Computed values

## CH2C* dissociation to CHC* + H* at the (10-11) surface of ruthenium
rev-vdW-DF2 results
remark: not checked against measurements
ΔE_rxn (species adsorbed separately): -0.31 eV